First-principles data

| Crystal | Symmetry | Theory | Size of the Ti NMR quadrupolar coupling C$_{Q}$ [MHz] | Highest-frequency Ti NQR line [MHz] | Principal component of the electric field gradient at the antimony site [×10²¹ V/m²] | η of the EFG at Sb | Size of the Sb NMR quadrupolar coupling C$_{Q}$ [MHz] | Highest-frequency Sb NQR line [MHz] |
|---|---|---|---|---|---|---|---|---|
| TiLaSbO$_{6}$ | P$\bar{3}$1c | r2SCAN | 7.08 | 1.52 | 1.67 | 0.00 | 22.0 | 6.59 |